r2SCAN+rVV10 predicts that the reaction Si-O + H2O → Si-OH + H-O of one molecule with one Si-O bond in amorphous organosilica (SiCOH) with a quarter of its siloxane linkages replaced by Si-CH2-Si (represented by Si32C16O48H32) (one site picked for a low-lying product, d(Si–O) = 1.62 Å, ∠Si–O–Si = 162°, attacked Si bound to 4 O, leaving O to 2 Si) (remark: this method missed its lab check on reaction energies; the glass is a bond-switching model) has a free energy of reaction (each gas at 1 bar, 25 °C) of 0.12 eV, a free energy of reaction (each gas at 1 bar, 400 °C) of 0.74 eV and a free energy of reaction (each gas at 1 bar, 900 °C) of 1.53 eV.
r2SCAN+rVV10 gives the reaction Si-N + H2 → Si-H + H-N of one molecule with one Si-N bond in a-SiOCN (11 at.% H, Si40O40N18C10H14 supercell) (at one 1.74 Å bond picked for a low transition state, with the attacked Si bonded to 1 O, 1 N and 2 C, and the leaving N to 1 H and 2 Si at angles of 113° and 121° to the bond) (remark: this method missed its lab check on reaction energies; the glass is a bond-switching model) a free energy of reaction (each gas at 1 bar, 25 °C) of 1.34 eV, a free energy of reaction (each gas at 1 bar, 400 °C) of 1.80 eV and a free energy of reaction (each gas at 1 bar, 900 °C) of 2.43 eV.
r2SCAN+rVV10 predicts that the reaction Si-CH3 + NH3 → Si-NH2 + CH4 of one molecule with one Si-CH3 bond in methyl-terminated OSG (SiCOH) with Me/Si = 1.0 (Si22C22O33H66 cell) (one site picked for a low-lying TS, d(Si–C) = 1.84 Å, attacked Si bound to 3 O + 1 C, leaving C to 3 H + 1 Si, ∠Si–C–X = 111°, 111°, 112°) (remark: this method missed its lab check on reaction energies; the glass is a bond-switching model) has a free energy of reaction (each gas at 1 bar, with the by-product removed to the gas, 25 °C) of -0.73 eV, a free energy of reaction (each gas at 1 bar, with the by-product removed to the gas, 400 °C) of -0.68 eV and a free energy of reaction (each gas at 1 bar, with the by-product removed to the gas, 900 °C) of -0.61 eV.
r2SCAN+rVV10 gives the reaction Si-H + NH3 → Si-NH2 + H2 of one molecule with one Si-H bond in hydrogenated amorphous silicon carbonitride (a-SiCN:H, 39 at.% H, Si36N22C28H54 cell) (one typical site, r(Si–H) = 1.49 Å, CN of attacked Si = 1 H + 3 C, CN of leaving H = 1 Si) (remark: this method missed its lab check on reaction energies; the glass is a bond-switching model) a free energy of reaction (each gas at 1 bar, with the by-product removed to the gas, 25 °C) of -0.53 eV, a free energy of reaction (each gas at 1 bar, with the by-product removed to the gas, 400 °C) of -0.46 eV and a free energy of reaction (each gas at 1 bar, with the by-product removed to the gas, 900 °C) of -0.42 eV.
r2SCAN+rVV10 predicts that the reaction Si-CH3 + NH3 → Si-NH2 + CH4 of one molecule with one Si-CH3 bond in hydrogenated amorphous silicon carbide (SiC:H) with 42% H (modelled as Si40C44H60) (at one 1.87 Å bond picked for a low transition state, with the attacked Si bonded to 1 H and 3 C, and the leaving C to 3 H and 1 Si at angles of 107°, 112° and 114° to the bond) (remark: this method missed its lab check on reaction energies; the glass is a bond-switching model) has a free energy of reaction (each gas at 1 bar, with the by-product removed to the gas, 25 °C) of -0.61 eV, a free energy of reaction (each gas at 1 bar, with the by-product removed to the gas, 400 °C) of -0.58 eV and a free energy of reaction (each gas at 1 bar, with the by-product removed to the gas, 900 °C) of -0.53 eV.
r2SCAN+rVV10 gives the reaction P-O + HF → P-F + H-O of one molecule with one P-O bond in phosphosilicate glass with one P to eight Si (modelled as Si32P4O74) (at one 1.55 Å bond picked as typical, with the attacked P bonded to 4 O, and the leaving O to 1 P and 1 Si at an angle of 147° to the bond) (remark: this method missed its lab check on reaction energies; the glass is a bond-switching model) a free energy of reaction (each gas at 1 bar, 25 °C) of 0.38 eV, a free energy of reaction (each gas at 1 bar, 400 °C) of 0.96 eV and a free energy of reaction (each gas at 1 bar, 900 °C) of 1.70 eV.
r2SCAN+rVV10 predicts that the reaction P-O + H2 → P-H + H-O of one molecule with one P-O bond in B/P co-doped amorphous silica (3 B and 2 P per 14 Si, Si28B6P4O75 supercell) (one typical site, d(P–O) = 1.56 Å, ∠P–O–Si = 143°, attacked P coordination 4 O, leaving O coordination 1 P + 1 Si) (remark: this method missed its lab check on reaction energies; the glass is a bond-switching model) has a free energy of reaction (each gas at 1 bar, 25 °C) of 1.09 eV, a free energy of reaction (each gas at 1 bar, 400 °C) of 1.59 eV and a free energy of reaction (each gas at 1 bar, 900 °C) of 2.26 eV.
r2SCAN+rVV10 gives the reaction Si-CH3 + H2 → Si-H + CH4 of one molecule with one Si-CH3 bond in porous low-k organosilicate glass (SiCOH) with two methyl groups per three Si atoms (simulated as Si27C18O45H54) (one site picked for a low-lying TS, d(Si–C) = 1.84 Å, attacked Si bound to 3 O + 1 C, leaving C to 3 H + 1 Si, ∠Si–C–X = 110°, 111°, 111°) (remark: this method missed its lab check on reaction energies; the glass is a bond-switching model) a free energy of reaction (each gas at 1 bar, with the by-product removed to the gas, 25 °C) of 0.02 eV, a free energy of reaction (each gas at 1 bar, with the by-product removed to the gas, 400 °C) of -0.02 eV and a free energy of reaction (each gas at 1 bar, with the by-product removed to the gas, 900 °C) of -0.02 eV.
r2SCAN+rVV10 gives the reaction Si-CH3 + NH3 → Si-NH2 + CH4 of one molecule with one Si-CH3 bond in OSG (SiCOH) with one methyl group per three Si atoms (modeled as Si30C10O55H30) (one bond chosen as representative, 1.83 Å long, coordination 3 O + 1 C at the attacked Si and 3 H + 1 Si at the leaving C, angles to the bond at that C 109°, 111°, 112°) (remark: this method missed its lab check on reaction energies; the glass is a bond-switching model) a free energy of reaction (each gas at 1 bar, with the by-product removed to the gas, 25 °C) of -0.67 eV, a free energy of reaction (each gas at 1 bar, with the by-product removed to the gas, 400 °C) of -0.65 eV and a free energy of reaction (each gas at 1 bar, with the by-product removed to the gas, 900 °C) of -0.62 eV.
r2SCAN+rVV10 predicts that the reaction Si-H + H2O → Si-OH + H2 of one molecule with one Si-H bond in amorphous SiN:H network in which H makes up 20% of the atoms (Si44N62H26 cell) (single 1.48 Å bond chosen as typical, d(Si–H) = 1.48 Å and d(Si–N) = 1.74, 1.75, 1.78 Å at the attacked Si, leaving H coordinated to 1 Si) (remark: this method missed its lab check on reaction energies; the glass is a bond-switching model) has a free energy of reaction (each gas at 1 bar, with the by-product removed to the gas, 25 °C) of -1.18 eV, a free energy of reaction (each gas at 1 bar, with the by-product removed to the gas, 400 °C) of -1.06 eV and a free energy of reaction (each gas at 1 bar, with the by-product removed to the gas, 900 °C) of -0.95 eV.
r2SCAN+rVV10 predicts that the reaction Si-O + CH3OH → Si-OCH3 + H-O of one molecule with one Si-O bond in amorphous SiO2 (at one 1.63 Å bond picked for a low transition state, with the attacked Si bonded to 4 O, and the leaving O to 2 Si at an angle of 125° to the bond) (remark: this method missed its lab check on reaction energies; a learned potential made the glass) has a free energy of reaction (each gas at 1 bar, 25 °C) of -0.16 eV, a free energy of reaction (each gas at 1 bar, 400 °C) of 0.45 eV and a free energy of reaction (each gas at 1 bar, 900 °C) of 1.23 eV.